Computed values

Task: estimate the rev-vdW-DF2 result for CCHCCHO on the (10-15) surface of ruthenium.
Answer: net Bader charge on the adsorbate -1.21 e, work function change on adsorption (one adsorbate per 1.35 nm²) -0.14 eV and highest harmonic wavenumber of the adsorbate 2986 cm-1

Task: estimate the rev-vdW-DF2 result for Mo(CH3NCH2)(N(CH3)2)3 adsorbed on Mo(111) (remark: some starts fell apart, so it may be short-lived).
Answer: net Bader charge on the adsorbate -1.24 e, work function change on adsorption (one adsorbate per 1.55 nm²) -0.77 eV and highest harmonic wavenumber of the adsorbate 3094 cm-1

Task: estimate the rev-vdW-DF2 result for CO* on C-precovered Rh(111), 4.0 C nm⁻² (simulation cell of 1.01 nm² in the surface plane).
Answer: net Bader charge on the adsorbate -0.08 e, work function change on adsorption 0.09 eV and highest harmonic wavenumber of the adsorbate 2009 cm-1

Task: estimate the r2SCAN+rVV10 result for toluene adsorbed on α-cristobalite SiO2(101) with 4.9 single silanols per nm² (coverage 0.61 × 10¹⁴ cm⁻², molecular state).
Answer: net Bader charge on the adsorbate 0.05 e and vacuum level shift on adsorption -0.20 eV